DFT (r2SCAN) predicts that La4FeAl in P-1 has a DOS(EF) of 0.85 per eV per atom.

DFT (r2SCAN) predicts that Ba3Au3Zn in C2/m has a Fermi-level DOS projected onto Ba 5d orbitals (per eV per Ba atom) of 0.92, a Fermi-level DOS projected onto Au 5d orbitals (per eV per Au atom) of 0.043 and a Fermi-level DOS projected onto Zn 3d orbitals (per eV per Zn atom) of 0.005.